Simulation summary

crystal, symmetry, theory, remark, formation energy from the elements [eV atom⁻¹]
CsAgBr2, R-3m, DFT (LDA), -, -1.20
SnCaP2O8, "C2/m, No. 12", RPA@r²SCAN, -, -2.54
ordered AgIn0.5Al0.5OSe, "P1, No. 1", DFT (PBEsol), doubtful: it relaxed to a cell whose proportions differ from the given one's by over 8%, -0.87
HfHgF6, "R-3, No. 148", AM05, doubtful: it relaxed to a cell whose proportions differ from the given one's by over 8%, -3.11
InTi2AlSb4, R3m, GAM, -, 0.32
HgPb3STe3, R3m, PET-OMAD-S+D3(BJ) (machine-learned potential), -, -0.08
NdTeF, Cmme, N12, doubtful: it includes the strain energy of another functional's geometry, -2.59
ordered CaZn0.5Cd1.5GaAl, "C2, No. 5", PET-OMat-S (machine-learned potential), -, -0.25
Ga2Al5P4Bi3, "R3m, No. 160", PET-MAD-S 1.6 (machine-learned potential), -, -0.27
Pb2ScNbO6 (lead scandium niobate), "P4/mmm, No. 123", MACE-MPA-0 (machine-learned potential), -, -2.37
BaCaAsBr, R-3m, DFT (LDA), -, -1.83
CuLa2AsS5, "Ima2, No. 46", PET-OMat-S (machine-learned potential), -, -1.29
Al2AuCuS4, "I-4, No. 82", r²SCAN+rVV10, doubtful: it includes the strain energy of another functional's geometry, -0.88
AuPSeS, "P1, No. 1", DFT (r2SCAN), doubtful: it includes the strain energy of another functional's geometry, -0.13
AgK2Sb, "Cmcm, No. 63", DFT (r2SCAN), -, -0.50
NbSi, Pm-3m, OFR2, doubtful: it includes the strain energy of another functional's geometry, -0.16